Simulation summary

Formula, Case, Method, Remark, Lower limit of [log10 R_uptake(bare Si) − log10 R_uptake(dried SiO₂)] at 400 °C, Lower limit of [log10 R_uptake(bare Si) − log10 R_uptake(dried SiO₂)] at 500 °C, Lower limit of [log10 R_uptake(bare Si) − log10 R_uptake(dried SiO₂)] at 600 °C, Upper limit of log10(uptake rate on bare Si / uptake rate on dried SiO₂) at 400 °C, Upper limit of log10(uptake rate on bare Si / uptake rate on dried SiO₂) at 500 °C, Upper limit of log10(uptake rate on bare Si / uptake rate on dried SiO₂) at 600 °C
"bare Si(100), with buckled dimers (p(2×2)) versus dried amorphous SiO2, with strained, exposed Si and 1.4 free OH per nm²", "initial uptake of (tert-butyl)phosphine with no inhibitor, precursor at 10 Pa", transition-state theory on optB88-vdW//r²SCAN+rVV10 (no better than guessing on published processes), "r2SCAN+rVV10 missed its lab check on sticking probabilities; first steps on ideal surfaces, not a film's selectivity; one patch of a glass that a learned potential made; the limits are for a further step that takes 1 s or no time; the slab has a lower form; this approach missed its lab check on selectivity; uptake on bare Si may be too low", -0.6, -1.4, -1.2, 7.6, 8.8, 9.7